Computed values

With r²SCAN, for one domain at 0 K, we obtain for HgZn6O7 (space group R3) a magnitude of d33 along [001] of 12.1 pC/N.
Calculations on SrThO3 (space group R3c) with r²SCAN, for one domain at 0 K yield a magnitude of d33 along [001] of 6.8 pC/N.